DFT results

When Ag substituting for Ti (AgTi) in rutile TiO2 (charge -3, atom: Ti with 6 O at 1.85 to 2.02 Å, 2.9 Å from the defect) is calculated with HSE06 ΔSCF on r2SCAN geometries (remark: such values missed their lab check, which had only other elements), the core-level Ti 2p binding-energy shift (relative to the perfect crystal) is -0.68 eV.